crystal & space group & case & functional & result \\
\hline
Au3AsS3 & P-43m & - & AMSET without the carriers' screening of phonons (r2SCAN's bands fitted to HSE06's, with spin-orbit coupling) & mobility of electrons at 600 K by AMSET 51 cm²/(V s); peak power factor with electrons at 600 K by AMSET 7.7 μW/(cm K²); Seebeck coefficient with 10¹⁹ electrons per cm³ at 600 K by AMSET -315 μV/K; peak figure of merit with electrons at 600 K for an assumed lattice 0.37; mobility of electrons at 600 K by AMSET along the second-best axis 51 cm²/(V s); rate at which polar phonons scatter electrons in the pure crystal at 600 K 60.0 per ps \\
TlIn3S3 & Pnnm & temperature: 600, bands: hse06, carriers: electrons, doping: 19 & AMSET without the carriers' screening of phonons (r2SCAN's bands fitted to HSE06's, with spin-orbit coupling) & mobility of electrons at 600 K by AMSET 54 cm²/(V s); mobility of electrons at 600 K by AMSET along the second-best axis 55 cm²/(V s); share of polar phonons in the pure crystal's scattering of electrons at 600 K 98 %; rate at which polar phonons scatter electrons in the pure crystal at 600 K 132.0 per ps; mobility with 10¹⁹ electrons per cm³ at 600 K by AMSET 50 cm²/(V s); conductivity with 10¹⁹ electrons per cm³ at 600 K by AMSET 81 S/cm \\